Calculated properties

formula  system  method  remark  result
clean TiN(100)  reaction CH3O3S* → CH3O2S* + O* at a full inhibitor layer of methanesulfonic acid (bound by MeSO3H → CH3SO3* + ½ H2; 5.6 per nm²), 1.78 nm² supercell  r2SCAN+rVV10  this method missed its lab check on layers' densities and losses  activation energy E<sub>a</sub> 2.05 eV
Si(100)-(2×1), with one H on each dimer atom  reaction Si-H* + Hf(MeCp)2Me(OMe) → Si-OMe* + HfH(MeCp)2Me (Hf(MeCp)2Me(OMe) = methoxo(methyl)bis(methylcyclopentadienyl)hafnium), 1.18 nm² cell  rev-vdW-DF2//r2SCAN+rVV10  r2SCAN+rVV10 missed its lab check on barriers; a higher saddle may lie on the way; an unconfirmed saddle  surface reaction barrier starting from the adsorbed state 1.48 eV; TS energy relative to separated reactants 0.83 eV
methylated amorphous SiO2 (a model of SiOCH), with 2.8 Si-CH3 and 1.4 OH per nm², carrying the product of O-H* + Mo(MeCp)(CO)2(NO) → O-Mo(CO)2(NO)* + MeCpH  reaction Mo(CO)2(NO)* + H2 → Mo(CO)(NO)(H2)* + CO, 1.45 nm² supercell  HSE06-D3(BJ)//r2SCAN+rVV10  not checked against measurements; a lower path may exist; one patch of a glass that a learned potential made; the slab may have a lower form  surface reaction barrier starting from the adsorbed state 1.84 eV; TS energy relative to separated reactants 1.80 eV
hydroxyl-covered (-111) face of monoclinic-phase HfO<sub>2</sub> with 2.3 singly coordinated and 2.3 bridging OH species per nm²  reaction Ru(EtCp)2 → Ru(EtCp)* + EtCp* (Ru(EtCp)2 = bis(ethylcyclopentadienyl)ruthenium), 1.31 nm² supercell  ωB97M-V//r2SCAN+rVV10  r2SCAN+rVV10 missed its lab check on barriers  surface reaction barrier starting from the adsorbed state 2.90 eV; TS energy relative to separated reactants 1.69 eV
bare tungsten(110)  reaction C5H14NSi* → CH2* + C4H12NSi* at a full inhibitor layer of (dimethylamino)trimethylsilane (bound by SiMe3(NMe2) → SiC5H14N* + ½ H2; 2.0 per nm²), 1.48 nm² supercell  r2SCAN+rVV10  this method missed its lab check on layers' densities and losses  activation energy E<sub>a</sub> 0.15 eV
Si0.5Ge0.5(100)-(2×1), with one H on each dimer atom  reaction Ge-H* + Ru(dmbd)(CO)3 → Ge-Ru(CO)3(dmbd·H)* (Ru(dmbd)(CO)3 = tricarbonyl(2,3-dimethylbutadiene)ruthenium), 1.22 nm² cell  ωB97M-V//r2SCAN+rVV10  r2SCAN+rVV10 missed its lab check on barriers; one random arrangement of the alloy; the saddle may be that of another motion  surface reaction barrier starting from the adsorbed state 1.54 eV; TS energy relative to separated reactants 0.85 eV
bare ruthenium(10-10)  reaction Ru(EtCp)2 → C14H17Ru* + H* (by C-H scission; Ru(EtCp)2 = bis(ethylcyclopentadienyl)ruthenium), 0.92 nm² supercell  rev-vdW-DF2//r2SCAN+rVV10  r2SCAN+rVV10 missed its lab check on barriers; crowded by its periodic images; its electronic state is in doubt; r2SCAN+rVV10's magnetism here may be an artefact; the adsorbed molecule has a nearly broken bond  surface reaction barrier starting from the adsorbed state 0.28 eV
a-Al<sub>2</sub>O<sub>3</sub> (7.2 OH/nm²)  reaction O-H* + RuO4 → O-RuO3(OH)*, 1.11 nm² supercell  r2SCAN+rVV10  this method missed its lab check on barriers; includes a surface proton's move; one patch of a glass that a learned potential made; the slab has a lower form  surface reaction barrier starting from the adsorbed state 1.61 eV
bare copper(111)  reaction SiMe2Cl2 → SiC2H6Cl* + Cl* (SiMe2Cl2 = dichlorodimethylsilane), 0.88 nm² supercell  r2SCAN+rVV10  this method missed its lab check on barriers  surface reaction barrier starting from the adsorbed state 0.88 eV; TS energy relative to separated reactants 0.34 eV
bare cubic-phase TaN(100) with a distortion  reaction hexyne → C6H10* (in which its C bonds to the surface's N; hexyne = 3-hexyne), 1.54 nm² supercell  optB88-vdW//r2SCAN+rVV10  r2SCAN+rVV10 missed its lab check on barriers; a structure isn't fully relaxed; its electronic state is in doubt; the ideal slab's distortion is peculiar to this cell  surface reaction barrier starting from the adsorbed state 1.41 eV; TS energy relative to separated reactants -0.83 eV
wurtzite CoO(0001) with 5.7 bridging OH per nm² (a model of cobalt's native oxide)  reaction Mo(PhEt)2 → Mo(PhEt)* + PhEt (Mo(PhEt)2 = bis(ethylbenzene)molybdenum), 1.40 nm² cell  optB88-vdW//r2SCAN+rVV10  r2SCAN+rVV10 missed its lab check on barriers; a lower path may exist; this method nearly closes the oxide's gap  surface reaction barrier starting from the adsorbed state 0.76 eV; TS energy relative to separated reactants -0.47 eV